r²SCAN run on nabimusaite (KCa12Si4O18(SO4)2F) finished: highest phonon frequency = 1170 cm-1, highest longitudinal phonon frequency at gamma = 1169 cm-1, mean phonon frequency = 412 cm-1, Debye temperature of the mean phonon frequency = 790 K, widest phonon gap = 187 cm-1, zero point energy = 76.6 meV/atom
r²SCAN run on 2H-GaP finished: highest phonon frequency = 396 cm-1, highest longitudinal phonon frequency at gamma = 396 cm-1, mean phonon frequency = 251 cm-1, Debye temperature of the mean phonon frequency = 481 K, widest phonon gap = 86 cm-1, zero point energy = 46.6 meV/atom; vs experiment: GaP (F-43m): zone-centre LO phonon = 403 cm⁻¹ (300 K, Raman); GaP (cubic, F-43m): Debye temperature = 445 K (300 K)
r²SCAN run on LaZnInS3 [Pnma] finished: highest phonon frequency = 337 cm-1, highest longitudinal phonon frequency at gamma = 335 cm-1, mean phonon frequency = 152 cm-1, Debye temperature of the mean phonon frequency = 291 K, widest phonon gap = 10 cm-1, zero point energy = 28.2 meV/atom
r2SCAN+rVV10 run on (H3O)Nd(SO4)2 [P21/c] finished: highest phonon frequency = 3314 cm-1, highest longitudinal phonon frequency at gamma = 3314 cm-1, mean phonon frequency = 729 cm-1, Debye temperature of the mean phonon frequency = 1398 K, widest phonon gap = 1554 cm-1, zero point energy = 135.6 meV/atom
r²SCAN run on KH2C10O8S4 [P-1] finished: highest phonon frequency = 1786 cm-1, mean phonon frequency = 663 cm-1, Debye temperature of the mean phonon frequency = 1272 K, widest phonon gap = 114 cm-1, zero point energy = 123.4 meV/atom, isochoric specific heat at 298 K = 0.820 J/(g K)
r2SCAN+rVV10 run on ZnRh2Te4 [Fd-3m] (remark: may be too low, without LO-TO splitting) finished: highest phonon frequency = 232 cm-1
r2SCAN+rVV10 run on Rb2NaP [P63/mmc] finished: highest phonon frequency = 222 cm-1, highest longitudinal phonon frequency at gamma = 222 cm-1, mean phonon frequency = 109 cm-1, Debye temperature of the mean phonon frequency = 209 K, widest phonon gap = 12 cm-1, zero point energy = 20.3 meV/atom
r²SCAN run on KLiSO4 [P63] finished: highest phonon frequency = 1202 cm-1, highest longitudinal phonon frequency at gamma = 1202 cm-1, mean phonon frequency = 456 cm-1, Debye temperature of the mean phonon frequency = 875 K, widest phonon gap = 359 cm-1, zero point energy = 84.8 meV/atom
r²SCAN run on CaRh6As4 [P-6m2] finished: highest phonon frequency = 269 cm-1, mean phonon frequency = 168 cm-1, Debye temperature of the mean phonon frequency = 321 K, widest phonon gap = 0 cm-1, zero point energy = 31.2 meV/atom, isochoric specific heat at 298 K = 0.270 J/(g K)
r2SCAN+rVV10 run on NdSBr [P21/c] finished: highest phonon frequency = 343 cm-1, highest longitudinal phonon frequency at gamma = 343 cm-1, mean phonon frequency = 150 cm-1, Debye temperature of the mean phonon frequency = 287 K, widest phonon gap = 0 cm-1, zero point energy = 27.9 meV/atom
r²SCAN run on TlSb4F13 [I-4] finished: highest phonon frequency = 584 cm-1, highest longitudinal phonon frequency at gamma = 584 cm-1, mean phonon frequency = 226 cm-1, Debye temperature of the mean phonon frequency = 433 K, widest phonon gap = 141 cm-1, zero point energy = 42.0 meV/atom
r²SCAN run on K3EuV2O8 [P21/m] finished: highest phonon frequency = 938 cm-1, highest longitudinal phonon frequency at gamma = 938 cm-1, mean phonon frequency = 322 cm-1, Debye temperature of the mean phonon frequency = 619 K, widest phonon gap = 319 cm-1, zero point energy = 60.0 meV/atom
r2SCAN+rVV10 run on Ba2InTiS5 [Cmc21] finished: highest phonon frequency = 389 cm-1, highest longitudinal phonon frequency at gamma = 386 cm-1, mean phonon frequency = 179 cm-1, Debye temperature of the mean phonon frequency = 344 K, widest phonon gap = 13 cm-1, zero point energy = 33.4 meV/atom
r²SCAN run on Cs2NaAgF6 [Fm-3m] finished: highest phonon frequency = 453 cm-1, highest longitudinal phonon frequency at gamma = 444 cm-1, mean phonon frequency = 192 cm-1, Debye temperature of the mean phonon frequency = 367 K, widest phonon gap = 108 cm-1, zero point energy = 35.6 meV/atom
r²SCAN run on Gd2O2Te [I4/mmm] finished: highest phonon frequency = 573 cm-1, highest longitudinal phonon frequency at gamma = 532 cm-1, mean phonon frequency = 234 cm-1, Debye temperature of the mean phonon frequency = 448 K, widest phonon gap = 116 cm-1, zero point energy = 43.5 meV/atom
r2SCAN+rVV10 run on K2SnAs2S6 [P-3] finished: highest phonon frequency = 405 cm-1, highest longitudinal phonon frequency at gamma = 405 cm-1, mean phonon frequency = 186 cm-1, Debye temperature of the mean phonon frequency = 357 K, widest phonon gap = 59 cm-1, zero point energy = 34.6 meV/atom